DFT results

With DFT (r2SCAN), we obtain for HfNi2B2 in I4/mmm a B–B nearest-neighbor distance of 1.76 Å, a Ni–B nearest-neighbor distance of 2.14 Å and a Hf–B nearest-neighbor distance of 2.56 Å.
Calculations on KBaAsS4 in P21/m with r2SCAN+rVV10 shifted to the HSE06 gap yield a n(589 nm) at 47° from c of 2.14, a refractive index n at 29° from [100] (λ = 589 nm) of 2.19 and a RI at 589 nm (along b) of 2.20.
With r2SCAN+rVV10, we obtain for Rb2KSbCl6 in P21/c a size of the K NMR quadrupolar coupling CQ of 0.827 MHz, a maximum potassium nuclear quadrupole resonance (NQR) frequency of 0.422 MHz, an electric field gradient Vzz at Sb of 1.02 ×10²¹ V/m², an antimony electric field gradient (EFG) asymmetry parameter of 0.71, a size of the Sb NMR quadrupolar coupling CQ of 13.3 MHz and a maximum antimony nuclear quadrupole resonance (NQR) frequency of 3.70 MHz.
With r2SCAN+rVV10, we obtain for Fr₂MnS₂ in Ibam, orthorhombic an absolute local spin moment on Mn including SOC of 4.09 Bohr magnetons.
With DFT (r2SCAN), we obtain for CaRu₂As₂ in I4/mmm, tetragonal an orbital-resolved DOS at EF for Ca 3d (eV⁻¹ per Ca atom) of 0.13, an orbital-resolved DOS at EF for Ru 4d (eV⁻¹ per Ru atom) of 0.36, an orbital-resolved DOS at EF for As 4s (eV⁻¹ per As atom) of 0.032 and an orbital-resolved DOS at EF for As 4p (eV⁻¹ per As atom) of 0.13.
With DFT (r2SCAN), we obtain for GaAl₂N₃ in Cm, monoclinic an occupation n_4s per Ga atom of 0.7, a centre of gravity of the occupied Ga 4s states with respect to the top of the valence band of -6.99 eV, an occupation n_4p per Ga atom of 1.0, a centre of gravity of the occupied Ga 4p states with respect to the top of the valence band of -3.06 eV, an occupation n_3p per Al atom of 0.8 and a centre of gravity of the occupied Al 3p states with respect to the top of the valence band of -3.12 eV.
With r2SCAN+rVV10, we obtain for titanium tetrafluoride (TiF₄) in C2/c, monoclinic an electric field gradient Vzz at Ti of -2.29 ×10²¹ V/m², a titanium electric field gradient (EFG) asymmetry parameter of 0.40, a size of the Ti NMR quadrupolar coupling CQ of 13.7 MHz and a maximum titanium nuclear quadrupole resonance (NQR) frequency of 2.88 MHz.
With DFT (r2SCAN), we obtain for BiMgO₂F in P2₁/m, monoclinic a 46 component of the elastic stiffness tensor in Voigt notation of 0.5 GPa.